## a-InZnO (In:Zn = 5:1), O atom (bonded to 4 In; 3.84 Å from the defect) at an O vacancy holding one H (charge -1; as H on metal; the missing O was bonded to 4 In; nearest metals In at 1.9 Å, In at 2.0 Å, In at 2.3 Å, In at 2.9 Å and Zn at 3.7 Å)
HSE06 on r²SCAN geometries results
remark: such values missed their lab check; a learned potential made the glass; it may ionize in a larger cell; metals trap two of the electrons, and in HSE06 such forms are almost never as stable as charge +1
oxygen-17 quadrupolar coupling C_Q: -1.52 MHz

## a-InGaZnO (In:Ga:Zn = 4:1:1), O atom (bonded to 2 In, 1 Ga and 1 Zn; 3.36 Å from the defect) at an O vacancy holding one H (charge +1; as H on metal; the missing O was bonded to 2 In, 1 Ga and 1 Zn; nearest metals Ga at 1.9 Å, In at 2.3 Å, Zn at 2.5 Å, In at 2.7 Å and In at 3.9 Å)
LAK on r²SCAN geometries results
remark: such values missed their lab check; a learned potential made the glass; the sign means little, as η is near 1
oxygen-17 quadrupolar coupling C_Q: -1.58 MHz

## a-GaZnO (Ga:Zn = 5:1), O atom (bonded to 2 Ga and 2 Zn; 3.89 Å from the defect) at an O vacancy holding one H (charge +1; as H on metal; the missing O was bonded to 3 Ga; nearest metals Ga at 1.9 Å, Ga at 2.0 Å, Ga at 2.3 Å, Ga at 3.4 Å and Ga at 3.4 Å)
HSE06 on r²SCAN geometries results
remark: such values missed their lab check; a learned potential made the glass
oxygen-17 quadrupolar coupling C_Q: 2.72 MHz

## a-InGaZnO (In:Ga:Zn = 2:1:2), O atom (bonded to 1 In, 1 Ga and 1 Zn; to 2 In, 1 Ga and 1 Zn without the defect; 3.20 Å from the defect) at an O vacancy holding one H (charge -1; as H on metal; the missing O was bonded to 1 In, 1 Ga and 1 Zn; nearest metals Ga at 1.5 Å, Zn at 1.9 Å, In at 2.0 Å, Zn at 3.4 Å and Zn at 3.7 Å)
r²SCAN results
remark: such values missed their lab check; a learned potential made the glass; it may ionize in a larger cell; metals trap two of the electrons, and in HSE06 such forms are almost never as stable as charge +1
oxygen-17 quadrupolar coupling C_Q: 2.75 MHz
EFG tensor asymmetry: 0.46

## a-InGaZnO (In:Ga:Zn = 3:1:1), O atom (bonded to 2 In and 1 Zn; 3.13 Å from the defect) at interstitial H (charge -1; as H on metal; nearest metals In at 1.9 Å, In at 1.9 Å, Ga at 3.2 Å, Ga at 3.3 Å and Ga at 3.3 Å)
LAK on r²SCAN geometries results
remark: such values missed their lab check; a learned potential made the glass; usually not the lowest form at this charge
oxygen-17 quadrupolar coupling C_Q: 4.49 MHz

## a-InGaZnO (In:Ga:Zn = 3:1:2), O atom (bonded to 2 In and 2 Ga; to 2 In and 1 Ga without the defect; 2.42 Å from the defect) at an O vacancy with one H 2.0 Å away (charge -1; as H on metal; the missing O was bonded to 3 In; the metals nearest to the vacant site are In at 1.7 Å, In at 1.7 Å, In at 2.2 Å, Ga at 3.6 Å and Ga at 3.6 Å)
HSE06 on r²SCAN geometries results
remark: such values missed their lab check; a learned potential made the glass; metals trap two of the electrons, and in HSE06 such forms are almost never as stable as charge +1; the sign means little, as η is near 1
oxygen-17 quadrupolar coupling C_Q: -2.36 MHz

## a-InGaZnO (In:Ga:Zn = 10:1:1), O atom (bonded to 2 In and 1 Ga; 2.79 Å from the defect) at interstitial H (charge -1; as H on metal; nearest metals In at 1.7 Å, In at 2.0 Å, In at 3.1 Å, In at 3.5 Å and Ga at 3.7 Å)
HSE06 on r²SCAN geometries results
remark: such values missed their lab check; a learned potential made the glass; usually not the lowest form at this charge
oxygen-17 quadrupolar coupling C_Q: 5.51 MHz

## a-InGaO (In:Ga = 1:5), O atom (bonded to 1 In and 2 Ga; 2.07 Å from the defect) at an O vacancy (charge +2; the missing O was bonded to 4 Ga; nearest metals Ga at 2.1 Å, Ga at 2.3 Å, Ga at 2.4 Å, Ga at 2.7 Å and Ga at 3.1 Å)
LAK on r²SCAN geometries results
remark: such values missed their lab check; a learned potential made the glass; includes a lasting rearrangement of the glass
oxygen-17 quadrupolar coupling C_Q: 4.96 MHz

## a-InGaZnO (In:Ga:Zn = 1:3:2), O atom (bonded to 1 Ga and 2 Zn; 3.62 Å from the defect) at interstitial H (charge -1; as a hydroxyl; nearest metals Ga at 2.4 Å, Zn at 2.5 Å, In at 2.6 Å, Zn at 2.8 Å and Zn at 2.8 Å)
r²SCAN results
remark: such values missed their lab check; a learned potential made the glass; metals trap two of the electrons, and in HSE06 such forms are almost never as stable as charge +1
oxygen-17 quadrupolar coupling C_Q: -3.22 MHz
EFG tensor asymmetry: 0.60

## amorphous In-Ga-Zn oxide (In:Ga:Zn = 2:3:1), O atom (bonded to 1 In, 1 Ga and 1 Zn; to 1 In and 2 Ga without the defect; 1.98 Å from the defect) at an O vacancy (charge +2; the missing O was bonded to 1 In, 2 Ga and 1 Zn; nearest metals Zn at 2.2 Å, Ga at 2.3 Å, Ga at 2.3 Å, In at 2.5 Å and Ga at 3.3 Å)
HSE06 on r²SCAN geometries results
remark: such values missed their lab check; a learned potential made the glass; includes a lasting rearrangement of the glass
oxygen-17 quadrupolar coupling C_Q: 5.20 MHz

## a-InGaZnO (In:Ga:Zn = 1:2:1), O atom (bonded to 2 In and 1 Zn; 3.49 Å from the defect) at an O vacancy (charge 0; the missing O was bonded to 2 In and 1 Ga; nearest metals Zn at 1.5 Å, Ga at 1.8 Å, In at 2.2 Å, In at 2.4 Å and In at 3.7 Å)
LAK on r²SCAN geometries results
remark: such values missed their lab check; a learned potential made the glass
oxygen-17 quadrupolar coupling C_Q: -3.60 MHz

## a-InZnO (In:Zn = 1:5), O atom (bonded to 1 In and 3 Zn; 2.60 Å from the defect) at an O vacancy holding two H (charge +2; as one H on metal and a hydroxyl; the missing O was bonded to 2 In and 2 Zn; nearest metals Zn at 1.8 Å, In at 2.4 Å, In at 2.4 Å, Zn at 2.8 Å and Zn at 3.6 Å)
HSE06 on r²SCAN geometries results
remark: such values missed their lab check; a learned potential made the glass
oxygen-17 quadrupolar coupling C_Q: 2.52 MHz

## a-InGaZnO (In:Ga:Zn = 1:4:1), O atom (bonded to 3 Ga; 2.60 Å from the defect) at interstitial H (charge -1; as H on metal; nearest metals Ga at 1.6 Å, Zn at 2.4 Å, Ga at 2.8 Å, Zn at 2.9 Å and Ga at 3.0 Å)
r²SCAN results
remark: such values missed their lab check; a learned potential made the glass; usually not the lowest form at this charge
oxygen-17 quadrupolar coupling C_Q: 4.55 MHz
EFG tensor asymmetry: 0.40

## a-GaZnO (Ga:Zn = 1:1), O atom (bonded to 2 Ga and 2 Zn at 1.90 to 2.27 Å), defect-free, melt-quenched sample 7
LAK on r²SCAN geometries results
remark: such values missed their lab check; a learned potential made the glass
oxygen-17 quadrupolar coupling C_Q: -3.23 MHz

## a-GaZnO (Ga:Zn = 2:1), O atom (bonded to 3 Ga; 3.01 Å from the defect) at an O vacancy (charge 0; the missing O was bonded to 2 Ga and 1 Zn; nearest metals Ga at 1.5 Å, Ga at 1.5 Å, Zn at 2.3 Å, Ga at 2.9 Å and Ga at 3.3 Å)
HSE06 on r²SCAN geometries results
remark: such values missed their lab check; a learned potential made the glass
oxygen-17 quadrupolar coupling C_Q: 5.96 MHz

## non-crystalline InGaZnO$_4$, O atom (bonded to 1 In, 1 Ga and 1 Zn; to 1 In, 1 Ga and 2 Zn without the defect; 3.23 Å from the defect) at an O vacancy with one H 2.7 Å away (charge -1; as H on metal; the missing O was bonded to 1 In and 2 Zn; the metals nearest to the vacant site are Zn at 1.2 Å, Zn at 1.8 Å, In at 2.3 Å, Ga at 2.9 Å and Ga at 2.9 Å)
LAK on r²SCAN geometries results
remark: such values missed their lab check; a learned potential made the glass; metals trap two of the electrons, and in HSE06 such forms are almost never as stable as charge +1
oxygen-17 quadrupolar coupling C_Q: 4.23 MHz

## amorphous In-Zn oxide (In:Zn = 2:1), O atom (bonded to 3 In and 1 Zn; 3.20 Å from the defect) at an O vacancy with one H 4.4 Å away (charge -1; as H on metal; the missing O was bonded to 2 In and 2 Zn; the metals nearest to the vacant site are In at 1.8 Å, In at 2.0 Å, Zn at 2.2 Å, Zn at 3.2 Å and In at 3.5 Å)
LAK on r²SCAN geometries results
remark: such values missed their lab check; a learned potential made the glass; the structure isn't a minimum in HSE06; it may ionize in a larger cell; metals trap two of the electrons, and in HSE06 such forms are almost never as stable as charge +1
oxygen-17 quadrupolar coupling C_Q: 2.65 MHz

## a-GaZnO (Ga:Zn = 1:2), O atom (bonded to 1 Ga and 3 Zn; to 1 Ga and 2 Zn without the defect; 3.87 Å from the defect) at interstitial H (charge -1; as a hydroxyl; nearest metals Zn at 2.4 Å, Zn at 2.5 Å, Zn at 2.6 Å, Zn at 2.6 Å and Ga at 3.2 Å)
LAK on r²SCAN geometries results
remark: such values missed their lab check; a learned potential made the glass; metals trap two of the electrons, and in HSE06 such forms are almost never as stable as charge +1; includes a lasting rearrangement of the glass
oxygen-17 quadrupolar coupling C_Q: -2.37 MHz

## a-InGaZnO (In:Ga:Zn = 3:2:1), O atom (bonded to 4 In; 3.54 Å from the defect) at interstitial H (charge +1; as a hydroxyl; nearest metals Ga at 2.5 Å, In at 2.7 Å, Zn at 2.8 Å, Ga at 3.1 Å and In at 3.1 Å)
LAK on r²SCAN geometries results
remark: such values missed their lab check; a learned potential made the glass; includes a lasting rearrangement of the glass
oxygen-17 quadrupolar coupling C_Q: -2.89 MHz

## amorphous In-Zn oxide (In:Zn = 1:1), O atom (bonded to 3 In and 1 Zn; 3.23 Å from the defect) at an O vacancy (charge 0; the missing O was bonded to 1 In and 3 Zn; nearest metals In at 1.9 Å, Zn at 2.0 Å, Zn at 2.3 Å, Zn at 2.4 Å and In at 2.9 Å)
LAK on r²SCAN geometries results
remark: such values missed their lab check; a learned potential made the glass; it may ionize in a larger cell
oxygen-17 quadrupolar coupling C_Q: 3.74 MHz

## amorphous In-Zn oxide (In:Zn = 1:2), O atom (bonded to 1 In and 3 Zn; 2.26 Å from the defect) at an O vacancy holding two H (charge +2; as one H on metal and a hydroxyl; the missing O was bonded to 2 In and 2 Zn; nearest metals Zn at 1.9 Å, In at 2.4 Å, Zn at 2.7 Å, In at 2.7 Å and Zn at 3.1 Å)
r²SCAN results
remark: such values missed their lab check; a learned potential made the glass
oxygen-17 quadrupolar coupling C_Q: -2.63 MHz
EFG tensor asymmetry: 0.72

## a-InZnO (In:Zn = 1:3), O atom (bonded to 3 In; to 4 In without the defect; 2.80 Å from the defect) at an O vacancy holding one H (charge +1; as H on metal; the missing O was bonded to 2 In and 2 Zn; nearest metals Zn at 1.9 Å, Zn at 2.2 Å, In at 2.4 Å, In at 2.4 Å and Zn at 3.1 Å)
HSE06 on r²SCAN geometries results
remark: such values missed their lab check; a learned potential made the glass
oxygen-17 quadrupolar coupling C_Q: 4.60 MHz

## a-InGaO (In:Ga = 1:1), O atom (bonded to 2 In and 1 Ga; 2.68 Å from the defect) at interstitial H (charge -1; as H on metal; nearest metals Ga at 1.5 Å, Ga at 1.7 Å, Ga at 2.9 Å, In at 3.0 Å and In at 3.3 Å)
HSE06 on r²SCAN geometries results
remark: such values missed their lab check; a learned potential made the glass; usually not the lowest form at this charge
oxygen-17 quadrupolar coupling C_Q: 4.37 MHz

## a-InGaZnO (In:Ga:Zn = 2:1:3), O atom (bonded to 2 In and 1 Ga at 1.85 to 2.15 Å), defect-free, melt-quenched sample 3
r²SCAN with semicore states results
remark: such values missed their lab check; a learned potential made the glass
oxygen-17 quadrupolar coupling C_Q: 4.20 MHz

## a-InGaZnO (In:Ga:Zn = 1:3:6), O atom (bonded to 1 In and 3 Zn; 3.34 Å from the defect) at an O vacancy (charge 0; the missing O was bonded to 1 Ga and 3 Zn; nearest metals Ga at 1.4 Å, Zn at 1.7 Å, Zn at 1.8 Å, Zn at 2.5 Å and Zn at 3.5 Å)
HSE06 on r²SCAN geometries results
remark: such values missed their lab check; a learned potential made the glass
oxygen-17 quadrupolar coupling C_Q: 1.21 MHz

## amorphous In-Ga-Zn oxide (In:Ga:Zn = 1:1:2), O atom (bonded to 2 In and 2 Zn; 2.90 Å from the defect) at an O vacancy with one H 3.4 Å away (charge -1; as H on metal; the missing O was bonded to 1 Ga and 3 Zn; the metals nearest to the vacant site are Zn at 1.5 Å, Ga at 1.6 Å, Zn at 2.8 Å, Zn at 3.3 Å and Zn at 3.4 Å)
r²SCAN results
remark: such values missed their lab check; a learned potential made the glass; metals trap two of the electrons, and in HSE06 such forms are almost never as stable as charge +1
oxygen-17 quadrupolar coupling C_Q: 2.02 MHz
EFG tensor asymmetry: 0.62

## a-InGaZnO (In:Ga:Zn = 1:1:4), O atom (bonded to 1 In, 1 Ga and 1 Zn; 3.13 Å from the defect) at an O vacancy holding one H (charge -1; as H on metal; the missing O was bonded to 1 In, 1 Ga and 2 Zn; nearest metals Ga at 1.9 Å, Zn at 2.1 Å, In at 2.4 Å, Zn at 2.6 Å and In at 3.3 Å)
HSE06 on r²SCAN geometries results
remark: such values missed their lab check; a learned potential made the glass; it may ionize in a larger cell; metals trap two of the electrons, and in HSE06 such forms are almost never as stable as charge +1
oxygen-17 quadrupolar coupling C_Q: 5.13 MHz

## non-crystalline Ga$_2$O$_3$, O atom (bonded to 3 Ga; 1.60 Å from the defect) at an O vacancy holding two H (charge +2; as one H on metal and a hydroxyl; the missing O was bonded to 3 Ga; nearest metals Ga at 1.7 Å, Ga at 2.1 Å, Ga at 2.9 Å, Ga at 3.3 Å and Ga at 3.4 Å)
r²SCAN results
remark: such values missed their lab check; a learned potential made the glass; the sign means little, as η is near 1
oxygen-17 quadrupolar coupling C_Q: -3.90 MHz
EFG tensor asymmetry: 0.98

## amorphous In-Ga oxide (In:Ga = 1:2), O atom (bonded to 1 In and 2 Ga; 3.99 Å from the defect) at interstitial H (charge -1; as a hydroxyl; nearest metals Ga at 2.5 Å, In at 2.7 Å, Ga at 3.1 Å, In at 3.2 Å and Ga at 3.2 Å)
r²SCAN results
remark: such values missed their lab check; a learned potential made the glass; the structure isn't a minimum in HSE06; metals trap two of the electrons, and in HSE06 such forms are almost never as stable as charge +1; includes a lasting rearrangement of the glass
oxygen-17 quadrupolar coupling C_Q: 5.85 MHz
EFG tensor asymmetry: 0.20

## amorphous In-Ga-Zn oxide (In:Ga:Zn = 4:2:3), O atom (bonded to 2 In and 2 Zn; 2.75 Å from the defect) at an O vacancy (charge +2; the missing O was bonded to 1 In, 1 Ga and 1 Zn; nearest metals In at 2.3 Å, Zn at 2.7 Å, Zn at 2.7 Å, Ga at 3.2 Å and Ga at 3.4 Å)
LAK on r²SCAN geometries results
remark: such values missed their lab check; a learned potential made the glass; includes a lasting rearrangement of the glass; the sign means little, as η is near 1
oxygen-17 quadrupolar coupling C_Q: -1.33 MHz

## a-InGaZnO (In:Ga:Zn = 2:1:1), O atom (bonded to 1 In, 1 Ga and 1 Zn; 3.44 Å from the defect) at interstitial H (charge +1; as a hydroxyl; nearest metals Zn at 2.6 Å, In at 2.7 Å, In at 3.0 Å, In at 3.0 Å and In at 3.0 Å)
LAK on r²SCAN geometries results
remark: such values missed their lab check; a learned potential made the glass; includes a lasting rearrangement of the glass
oxygen-17 quadrupolar coupling C_Q: 5.14 MHz

## a-GaZnO (Ga:Zn = 1:5), O atom (bonded to 4 Zn at 1.91 to 2.08 Å), defect-free, melt-quenched sample 6
r²SCAN with semicore states results
remark: such values missed their lab check; a learned potential made the glass; the sign means little, as η is near 1
oxygen-17 quadrupolar coupling C_Q: 2.35 MHz